{"compound": "Zn2SiO4", "space_group": "Pbca", "system": "interstitial Li", "method": "DFT-r2SCAN", "excess volume of the cell with one added Li atom over the pristine cell [Å^3]": 11.7, "change in total magnetization of the cell upon insertion of one Li atom [μB]": 0.00}
{"compound": "bixbyite In2O3", "space_group": "Ia-3", "system": "interstitial Li", "method": "DFT-r2SCAN", "excess volume of the cell with one added Li atom over the pristine cell [Å^3]": 10.7, "change in total magnetization of the cell upon insertion of one Li atom [μB]": 0.00}
{"compound": "orthorhombic Gd2Mo3O12", "system": "interstitial lithium", "method": "DFT-r2SCAN", "excess volume of the cell with one added Li atom over the pristine cell [Å^3]": -14.0, "change in total magnetization of the cell upon insertion of one Li atom [μB]": 0.91}
{"compound": "Gd1 In1 O3", "space_group": "P6_3cm", "system": "interstitial lithium", "method": "DFT-r2SCAN", "excess volume of the cell with one added Li atom over the pristine cell [Å^3]": 7.3, "change in total magnetization of the cell upon insertion of one Li atom [μB]": 0.04}
{"compound": "Ca2 O8 Ti3", "space_group": "C2/m", "system": "interstitial lithium", "method": "DFT-r2SCAN", "excess volume of the cell with one added Li atom over the pristine cell [Å^3]": 5.0, "change in total magnetization of the cell upon insertion of one Li atom [μB]": 0.00}
{"compound": "As1 Cu1 Mn1", "space_group": "Pnma", "system": "interstitial lithium", "method": "DFT-r2SCAN", "excess volume of the cell with one added Li atom over the pristine cell [Å^3]": 17.7, "change in total magnetization of the cell upon insertion of one Li atom [μB]": 1}
{"compound": "Ca1 Lu2 O4", "space_group": "Pnma", "system": "interstitial lithium", "method": "DFT-r2SCAN", "excess volume of the cell with one added Li atom over the pristine cell [Å^3]": 1.3, "change in total magnetization of the cell upon insertion of one Li atom [μB]": 0.00}
{"compound": "N3 Sc1 W1", "space_group": "R3c", "system": "interstitial lithium", "method": "DFT-r2SCAN", "excess volume of the cell with one added Li atom over the pristine cell [Å^3]": 9.4, "change in total magnetization of the cell upon insertion of one Li atom [μB]": 0.00}